First-principles data

r2SCAN+rVV10 run on H-terminated Si(100)-(2×1) with one H per dimer atom, reaction Si-H* + SiH2(NMe2)2 → Si-SiH2(NMe2)* + HNMe2 (ligand exchange on a hydrogen-ended surface), periodic cell with a 1.18 nm² cross section (remark: not checked against measurements; a higher saddle may lie on the way) finished: activation barrier (from the adsorbed state) = 1.01 eV, transition-state energy (relative to the separated reactants) = 0.50 eV, reverse barrier (from an intermediate) = 0.40 eV